Computed values

crystal & symmetry & system & method & volume [Å^3/atom] \\
\hline
In3Al2As3Sb2 & R3m & - & MACE-MPA-0 (machine-learned potential) & 29.6 \\
WPdPt & Cmcm & (100) plane strained biaxially by +2.4% & EAM (force field) & 16.6 \\
ZrSe & P4/nmm & - & r2SCAN meta-GGA & 20.9 \\
LaScPS & R3m & - & DFT (PBEsol) & 21.4 \\
Y3Pt2CuAl3 & P-62m & - & r2SCAN meta-GGA & 19.4 \\
ordered Sn$_{0.25}$Ge$_{0.75}$O & P1 & - & rVV10 & 17.5 \\
Co$_{2}$FeAl & Fm$\bar{3}$m & -3.6% [001] uniaxial strain & SevenNet-l3i5 (machine-learned potential) & 11.5 \\
wolframite-type scandium tantalate & P2/c & - & SOGGA & 11.5 \\